Computed values

Within G0W0@ωB97X-D3(BJ)//ωB97X-D3(BJ), gaseous SiH3(CH2tBu) (name: (neopentyl)silane) is found to have a binding energy of occupied level 7 (counted from the highest, with levels of like energy grouped) of 13.9 eV, a binding energy of occupied level 8 (counted from the highest, with levels of like energy grouped) of 14.4 eV, a binding energy of occupied level 9 (counted from the highest, with levels of like energy grouped) of 15.1 eV, a binding energy of occupied level 10 (counted from the highest, with levels of like energy grouped) of 15.6 eV, a binding energy of occupied level 11 (counted from the highest, with levels of like energy grouped) of 17.3 eV and a binding energy of occupied level 12 (counted from the highest, with levels of like energy grouped) of 18.3 eV.

Within G0W0@ωB97X-D3(BJ)//ωB97X-D3(BJ), gaseous Ru(chd)(CO)2 (name: dicarbonyl(1,3-cyclohexadiene)ruthenium) (remark: not checked against measurements) is found to have a binding energy of occupied level 7 (counted from the highest, with levels of like energy grouped) of 12.0 eV, a binding energy of occupied level 8 (counted from the highest, with levels of like energy grouped) of 12.8 eV, a binding energy of occupied level 9 (counted from the highest, with levels of like energy grouped) of 14.0 eV, a binding energy of occupied level 10 (counted from the highest, with levels of like energy grouped) of 14.5 eV, a binding energy of occupied level 11 (counted from the highest, with levels of like energy grouped) of 15.1 eV and a binding energy of occupied level 12 (counted from the highest, with levels of like energy grouped) of 15.4 eV.

Within G0W0@ωB97X-D3(BJ)//ωB97X-D3(BJ), gaseous Pt(allyl)2 (name: bis(allyl)platinum) (remark: not checked against measurements) is found to have a binding energy of occupied level 7 (counted from the highest, with levels of like energy grouped) of 12.3 eV, a binding energy of occupied level 8 (counted from the highest, with levels of like energy grouped) of 13.4 eV, a binding energy of occupied level 9 (counted from the highest, with levels of like energy grouped) of 14.0 eV, a binding energy of occupied level 10 (counted from the highest, with levels of like energy grouped) of 14.7 eV, a binding energy of occupied level 11 (counted from the highest, with levels of like energy grouped) of 16.2 eV and a binding energy of occupied level 12 (counted from the highest, with levels of like energy grouped) of 16.6 eV.

gaseous Nb(NtBu)(NEt2) (name: (tert-butylimido)(diethylamido)niobium) was studied in G0W0@ωB97X-D3(BJ)//ωB97X-D3(BJ) (remark: not checked against measurements; a ground state's spin is unsure), where its binding energy of occupied level 7 (counted from the highest, with levels of like energy grouped) equals 11.8 eV, its binding energy of occupied level 8 (counted from the highest, with levels of like energy grouped) equals 11.9 eV, its binding energy of occupied level 9 (counted from the highest, with levels of like energy grouped) equals 12.1 eV, its binding energy of occupied level 10 (counted from the highest, with levels of like energy grouped) equals 12.5 eV, its binding energy of occupied level 11 (counted from the highest, with levels of like energy grouped) equals 12.9 eV and its binding energy of occupied level 12 (counted from the highest, with levels of like energy grouped) equals 13.3 eV.

Within G0W0@ωB97X-D3(BJ)//ωB97X-D3(BJ), gaseous Hf(tBu)(OMe)3 (name: (tert-butyl)trimethoxohafnium) (remark: not checked against measurements) is found to have a binding energy of occupied level 7 (counted from the highest, with levels of like energy grouped) of 13.2 eV, a binding energy of occupied level 8 (counted from the highest, with levels of like energy grouped) of 14.5 eV, a binding energy of occupied level 9 (counted from the highest, with levels of like energy grouped) of 14.9 eV, a binding energy of occupied level 10 (counted from the highest, with levels of like energy grouped) of 15.1 eV, a binding energy of occupied level 11 (counted from the highest, with levels of like energy grouped) of 15.3 eV and a binding energy of occupied level 12 (counted from the highest, with levels of like energy grouped) of 15.5 eV.

Within G0W0@ωB97X-D3(BJ)//ωB97X-D3(BJ), gaseous RhCp(CO)(NMe3) (name: carbonyl(cyclopentadienyl)(trimethylamine)rhodium) (remark: not checked against measurements) is found to have a binding energy of occupied level 7 (counted from the highest, with levels of like energy grouped) of 11.1 eV, a binding energy of occupied level 8 (counted from the highest, with levels of like energy grouped) of 12.8 eV, a binding energy of occupied level 9 (counted from the highest, with levels of like energy grouped) of 13.3 eV, a binding energy of occupied level 10 (counted from the highest, with levels of like energy grouped) of 13.4 eV, a binding energy of occupied level 11 (counted from the highest, with levels of like energy grouped) of 13.7 eV and a binding energy of occupied level 12 (counted from the highest, with levels of like energy grouped) of 13.8 eV.